Simulation summary

In-site Fe (4-fold site) in In3S4 (space group I41/amd) (1 of 12 replaced) was studied in PBEsol, where its density of states within about 0.4 eV of the Fermi level equals 0.305 states/eV per atom, its spin polarisation near the Fermi level equals -36.00 %, its net spin moment of the cell equals 2.575 μB and its largest spin moment on one atom equals 2.683 μB.